At the DFT (PBEsol) level, the AlB2-type yttrium diboride (101̄1) surface (d_slab = 15.9 Å) shows a N(E) within ~0.2 eV of E_F of 0.324 states/eV per atom.

According to mBEEF, the (11-20) surface of MgCdSSe in P3m1 (4.2 Å film) has an E_vac − E_VBM of 6.7 eV.

According to r2SCAN meta-GGA, FeAs₄ in C2/m (remark: doubtful: it includes the strain energy of another functional's geometry) has a ΔE_f of -0.1 eV/atom.

According to r2SCAN meta-GGA, Fe substituting for Mn in LaMnSiN in P4/nmm (1 in 8) has a lattice constant a of 3.829 Å, a c-axis length of 8.661 Å, a mean distance between the dopant and its 4 nearest neighbours of 2.364 Å and a per-atom volume change ΔV/V_0 of -0.400 %.

According to PET-OMAD-S (machine-learned potential), CsK2InBr4 in I4/mmm has a cell volume per atom of 38 Å³/atom.

At the rSCAN level, RbCsH₂Br₃Cl in C2 shows a calculated bandgap energy of 4.9 eV.

According to r2SCAN meta-GGA, Sn₂In₂Ag₅ in P1̄ has a ΔE_f of 0.1 eV/atom.

At the DFT-LDA level, the (001) surface plane of potassium trifluoroargentate(II) in Pnma (d_slab = 12.0 Å) shows a N(E) within ~0.2 eV of E_F of 0.237 states/eV per atom.

At the HSE06 hybrid DFT level, Cl on the Se site (site 1 of 6) in ZnCs₂P₂Se₆ in P1̄ (on 1 of 24 sublattice sites) shows a substitutional energy of -0.1 eV.

At the PET-OMAD-S (machine-learned potential) level, a neutral native Mg interstitial in Cu₆MgO₈ in Fm3̄m (pure-element reservoirs, 30-atom supercell) shows a formation energy E_f of -1.2 eV.

At the HSE06 hybrid DFT level, As on the Te site (site 2 of 2) in ordered ZnSe₀.₅Te₀.₅ in Pmm2 (16.7% As-doped) shows a calculated largest eigenvalue gap in the neighborhood of the Fermi level of 1.266 eV and a calculated HOMO-LUMO gap of 0.000 eV. In experiments on undoped ZnSe0.5Te0.5 (alloy, F-43m), the band gap is 2.12 eV.

According to RS-DDH, Cl on the F site (next to 1 Ca and 2 V) in VCaF₄ in I4₁md (on 1 of 16 sublattice sites) has a calculated largest eigenvalue gap in the neighborhood of the Fermi level of 5.465 eV, a calculated HOMO-LUMO gap of 5.465 eV, a total spin magnetic moment of the cell of 12 Bohr magnetons and a largest single-site spin moment (m_max) of 2.482 Bohr magnetons.